Computed values

InBSb$_2$ [R3m] | PBEsol | V/N: 25.6 Å^3/atom
ScInO$_3$ [R3c], +2% biaxial strain in the (0001) plane | PBEsol | V/N: 12.4 Å^3/atom